{"formula": "Co (cobalt)", "sg": "P63/mmc", "case": "under a constant hydrostatic pressure of 8 GPa, in tension along [0001], other stresses relaxed, stress and strain counted from the hydrostatic state", "xc": "GGA-PBEsol", "remark": "past the first instability in PBEsol", "strain enthalpy (at 12.5% tensile strain) [meV/atom]": 170.3, "strain enthalpy (at 15% tensile strain) [meV/atom]": 231.4, "strain enthalpy (at 17.5% tensile strain) [meV/atom]": 296.9, "strain enthalpy (at 20% tensile strain) [meV/atom]": 365.3, "strain enthalpy (at 22.5% tensile strain) [meV/atom]": 435.3, "strain enthalpy (at 25% tensile strain) [meV/atom]": 506.2}